Computed values

Mg2Zn4S4TeSe (Cm, No. 8)
functional: DFT (PBEsol)
mean electron mass: 0.17 electron masses

Li2Au2SeS (C2/m, No. 12), 2/2 superlattice
functional: DFT (PBEsol)
mean electron mass: 0.38 electron masses

KBaSb (potassium barium antimonide) (P63/mmc, No. 194)
functional: LMBJ
mean electron mass: 0.39 electron masses

GaP (gallium(III) phosphide) (P42/mnm, No. 136)
functional: DFT (r2SCAN)
mean electron mass: 0.27 electron masses
experiment: GaP (zincblende, F-43m): electron mass = 0.35 m_e (X minimum)

MgZnC (magnesium zinc carbide) (R-3m, No. 166), 2/2 superlattice
functional: mTASK
mean electron mass: 0.04 electron masses

delafossite silver indium oxide (R-3m, No. 166)
functional: mBEEF
mean electron mass: 0.31 electron masses

Cd2MgSe2Te (Imm2, No. 44)
functional: EV93
mean electron mass: 0.16 electron masses

SnS2 (tin(IV) sulfide) (I-42d, No. 122)
functional: WC
mean electron mass: 0.33 electron masses

Ga4Se4TeS (Imm2, No. 44), 1/1 superlattice
functional: DFT (LDA)
mean electron mass: 0.18 electron masses

AgAuGa2S4 (silver gold gallium sulfide) (I-4, No. 82), 1/1 superlattice
functional: DFT (r2SCAN)
mean electron mass: 0.13 electron masses

BaCaSeTe (P21/m)
functional: GLLB-SC
remark: doubtful
mean electron mass: 0.40 electron masses

K4Sn2Ge2As2SbP (Cm, No. 8), 1/1 superlattice
functional: DFT (r2SCAN)
mean electron mass: 0.19 electron masses

Ba2ZnHgO4 (barium zinc mercury oxide) (P2/m, No. 10), 1/1 superlattice
functional: mBEEF
mean electron mass: 0.69 electron masses

Cu2AlGaO4 (copper aluminum gallium oxide) (P2/m, No. 10), 1/1 superlattice
functional: AM05
mean electron mass: 0.57 electron masses

Ba2MoWO8 (P2/c), 2 + 2 superlattice
functional: DFT (r2SCAN)
mean electron mass: 2.46 electron masses

3R-copper gallium oxide
functional: DFT (r2SCAN)
mean electron mass: 0.49 electron masses

Mg2Zn2SSe3 (P-421m, No. 113), 2/2 superlattice
functional: DFT (PBEsol)
mean electron mass: 0.16 electron masses

NaLiSc2S4 (sodium lithium scandium sulfide) (P3m1, No. 156), 3/3 superlattice
functional: DFT (PBEsol)
mean electron mass: 0.82 electron masses

CsSbS2 (R3m, No. 160)
functional: MN15-L
mean electron mass: 0.26 electron masses

FrCsPtH2 (francium cesium platinum hydride) (I4mm, No. 107), 3/3 superlattice
functional: DFT (r2SCAN)
mean electron mass: 0.41 electron masses

Ba2La2Cu2Se3S3 (P-1, No. 2), 2/2 superlattice
functional: DFT (PBEsol)
mean electron mass: 0.62 electron masses

B2AsP (P-4m2, No. 115), 4/4 superlattice
functional: GFN1-xTB (tight binding)
mean electron mass: 0.36 electron masses

SiGeO4 (P2221, No. 17), 4/4 superlattice
functional: MS0
mean electron mass: 0.80 electron masses

AgScS2 (silver scandium sulfide) (I-42d, No. 122)
functional: DFT (PBEsol)
mean electron mass: 0.84 electron masses

Cu2C2N2SeS (Pc, No. 7), 2/2 superlattice
functional: DFT (r2SCAN)
remark: doubtful
mean electron mass: 1.40 electron masses

MgSiO3 post-perovskite (Cmcm)
functional: DFT (LDA)
mean electron mass: 0.39 electron masses

BaMgBiH (barium magnesium bismuth hydride) (P4/nmm, No. 129)
functional: DFT (r2SCAN)
mean electron mass: 0.34 electron masses

LuScH2Br4 (P-6m2, No. 187), 1/1 superlattice
functional: r²SCAN+D3(BJ)
remark: doubtful
mean electron mass: 3.24 electron masses

MnWO4 (P2/c)
functional: HISS
remark: not the ground state
mean electron mass: 2.10 electron masses

HfTiS4 (hafnium titanium sulfide) (P-3m1, No. 164), 4/4 superlattice
functional: HSE06+D3
mean electron mass: 0.93 electron masses

NiPtO4 (nickel platinum oxide) (P-3m1, No. 164), 2/2 superlattice
functional: DFT (r2SCAN)
mean electron mass: 1.29 electron masses

ZrTiGe2O8 (I-4m2), 1 + 1 superlattice
functional: DFT (r2SCAN)
remark: doubtful
mean electron mass: 3.94 electron masses